Formula, Space group, System, expt., Functional, Remark, m_e* [m_0]
antifluorite K2Se, Fm-3m, -1.5% biaxial strain in the (001) plane, -, r2SCAN, -, 0.34
AgCuHgI4, P222, -, -, PBEsol, -, 0.19
CdHfO3, Cm, -, -, LDA, -, 0.33
Na2Zn2CSe, P4mm, +2.4% uniaxial strain along [001], -, RPBE+D3, -, 0.13
WMo3Te8, Pmm2, -, -, LDA, doubtful, 0.48
21R-SiC, -, +1.2% biaxial strain in the (0001) plane, unstrained SiC (phase not stated): electron mass 0.6 m_e (mean value), GFN1-xTB (tight binding), -, 0.58
Mg2SnGeN4, Pc, +2% uniaxial strain along [001], -, PBEsol, -, 0.20
Li2ZrWO6, R3, -, -, optB88-vdW, doubtful, 1.28
YScGaN3, P3m1, -, -, TPSS, -, 0.35
3C-GaP, -, -, "electron mass 0.25 m_e (n-type, cyclotron mass, B along [100], pulsed-field cyclotron resonance)", r2SCAN, -, 0.31
alpha-GeSe, Pnma, -, -, r2SCAN, -, 0.28
InAl3N4, Cm, +0.5% uniaxial strain along [001], -, PBEsol, -, 0.24